DFT-HSE06 predicts that Pb4Fe3O8Br (P4/mmm) has an electronic permittivity of 6.18, a refractive index of 2.49, a birefringence of 0.043, a reflectance below the gap of 0.182 and an electronic polarisability of 36.6 Å³ per formula unit.
DFT-r2SCAN predicts that VIrGe (F-43m) has a powder d of 96.8 pm/V, a largest d with pump and harmonic polarised alike of 132 pm/V, a refractive index of 5.038 and a Miller ratio of 0.007 pm/V.
r2SCAN+rVV10 predicts that triclinic AlCuCOCl4 (No. 2) has a mean phonon frequency (Cu) of 127 cm-1, a mean phonon frequency (Al) of 362 cm-1, a mean phonon frequency (C) of 666 cm-1, a mean phonon frequency (O) of 448 cm-1 and a mean phonon frequency (Cl) of 177 cm-1.
DFT-r2SCAN gives monoclinic SnMgNd2O6 (No. 14) (remark: without LO-TO splitting) a highest zone-center phonon of 652 cm⁻¹.
DFT-r2SCAN predicts that NiScON (P4/mmm) (at 300 K) has a lattice thermal conductivity of 23 W/(m K), an isotopically pure lattice thermal conductivity of 23 W/(m K), a lattice thermal conductivity in 100 nm grains of 9.8 W/(m K), a lattice thermal diffusivity of 7.0 mm²/s, an isochoric heat capacity of 3.21 MJ/(m³ K) and a heat capacity weighted anharmonic linewidth percent of frequency of 3.4.
DFT-r2SCAN predicts that orthorhombic ScSbO4 (No. 65) has a highest polar longitudinal frequency of 837 cm-1.
HSE06+SOC predicts that electrons in the conduction band of monoclinic C2H3CuN4 (No. 14) has a Seebeck coefficient at 300 K (doping 1e+18 per cm³) of -599 μV/K, a Seebeck coefficient at 300 K (doping 1e+19 per cm³) of -401 μV/K, a Seebeck coefficient at 300 K (doping 1e+20 per cm³) of -211 μV/K and a Seebeck coefficient at 300 K (doping 1e+21 per cm³) of -57 μV/K.
DFT-r2SCAN predicts that beta-Al2SrO4 (No. 173) has a strongest Raman line of 471 cm-1, a strongest Raman line percent of area of 38, a strongest Raman line efficiency of 25 ×10⁻⁹ per cm per sr, a total Raman efficiency of 67 ×10⁻⁹ per cm per sr and a mean electronic permittivity of 2.75.
r2SCAN+SOC gives hole transport in orthorhombic Zn2NBr (No. 33) a highest power factor over relaxation time (300 K) of 22 ×10¹⁰ W/(m K² s), a highest power factor over relaxation time (600 K) of 48 ×10¹⁰ W/(m K² s) and a highest power factor over relaxation time (900 K) of 62 ×10¹⁰ W/(m K² s).
r2SCAN+SOC predicts that hole transport in chalcopyrite AlGaN2 has a Seebeck coefficient at 900 K (doping 1e+18 per cm³) of 821 μV/K, a Seebeck coefficient at 900 K (doping 1e+19 per cm³) of 623 μV/K, a Seebeck coefficient at 900 K (doping 1e+20 per cm³) of 425 μV/K and a Seebeck coefficient at 900 K (doping 1e+21 per cm³) of 232 μV/K.
r2SCAN+rVV10 gives monoclinic CrAgP2Se6 (No. 5) a formation energy of -0.35 eV per atom.
DFT-r2SCAN predicts that tetragonal Ta2Si (No. 140) has a compliances at 0 K (S11 + S12) of 2.47 1/TPa, a compliances at 0 K (S13) of -1.05 1/TPa and a compliances at 0 K (S33) of 3.65 1/TPa.
HSE06+SOC predicts that tetragonal ScYN2 (No. 123) has a undoped Seebeck coefficient with scattering by density of states (600 K) of -474 μV/K and a undoped Seebeck coefficient with scattering by density of states (900 K) of -363 μV/K.
r2SCAN and r2SCAN+rVV10 gives sulvanite-type Cu3VTe4 (P-43m) a static dielectric constant of 11.4.
r2SCAN+rVV10 gives monoclinic N2H8S2O8 (No. 14) a rms displacement along one axis at 0 K (N) of 0.076 Å, a rms displacement along one axis at 0 K (H) of 0.163 Å, a rms displacement along one axis at 0 K (S) of 0.050 Å and a rms displacement along one axis at 0 K (O) of 0.072 Å.
DFT-r2SCAN predicts that monoclinic RbBS3 (No. 14) (calculated at 600 K) has a frequency below which heat is carried (50%) of 63 cm-1 and a frequency below which heat is carried (90%) of 259 cm-1.
r2SCAN+rVV10 and r2SCAN predicts that β-AgI (P63mc) has an electron Frohlich coupling of 0.714, an electron polaron binding of 11 meV, an electron polaron mass of 0.22 m_e, a hole Frohlich coupling of 1.45, a hole polaron binding of 22 meV and a hole polaron mass of 1.2 m_e.
DFT-r2SCAN gives Ba2Cu2O5 (Pna21) (at 300 K) a cubic forces at classical thermal displacements percent of harmonic of 18, a four phonon percent of heat carrying phonons scattering of 7 and a tunnelling percent of conductivity of 14.
DFT-r2SCAN gives the O(1s) photoemission peak of orthorhombic CaYO4B (No. 62) (reference: IrO2, in space group 136) a binding energy from the valence band top of 528.52 eV, a binding energy shift of -1.48 eV, an initial state part of the shift of -3.84 eV and a screening part of the shift of 2.36 eV.
HSE06+SOC predicts that hole transport in kilchoanite (Ca3Si2O7) (remark: The holes are so heavy that they may hop rather than move in bands, which the calculation assumes) has a Seebeck coefficient at 900 K (doping 1e+18 per cm³) of 846 μV/K, a Seebeck coefficient at 900 K (doping 1e+19 per cm³) of 647 μV/K, a Seebeck coefficient at 900 K (doping 1e+20 per cm³) of 449 μV/K and a Seebeck coefficient at 900 K (doping 1e+21 per cm³) of 252 μV/K.
DFT-HSE06 gives orthorhombic VK3S4 (No. 62) an electronic permittivity of 3.85, a refractive index of 1.96, a birefringence of 0.046, a reflectance below the gap of 0.105 and an electronic polarisability of 25.0 Å³ per formula unit.
r2SCAN+SOC predicts that hole transport in trigonal TiZr2Ba3O9 (No. 164) has a Seebeck coefficient at 900 K (doping 1e+18 per cm³) of 848 μV/K, a Seebeck coefficient at 900 K (doping 1e+19 per cm³) of 650 μV/K, a Seebeck coefficient at 900 K (doping 1e+20 per cm³) of 451 μV/K and a Seebeck coefficient at 900 K (doping 1e+21 per cm³) of 254 μV/K.
r2SCAN+SOC gives hexagonal BiCuBa (No. 194) (remark: The undoped crystal's own electrons and holes change the coefficient by 10 μV/K or more up to 10²⁰ per cm³ at 300 K, up to 10²⁰ at 600 K and up to 10²⁰ at 900 K, and the second set's often at heavier doping and lower temperature too. Those values, of which some even have their sign reversed, hang on the overlap, and on giving electrons and holes the same relaxation time. r2SCAN can close a real gap) a undoped Seebeck coefficient (300 K) of -21 μV/K, a undoped Seebeck coefficient (600 K) of -22 μV/K and a undoped Seebeck coefficient (900 K) of -18 μV/K.
DFT-r2SCAN gives SrMg3(CO3)4 (R32) an electronic permittivity of 2.63, an ionic permittivity of 6.98, a refractive index of 1.62, a birefringence of 0.161, a reflectance below the gap of 0.056 and an electronic polarisability of 17.6 Å³ per formula unit.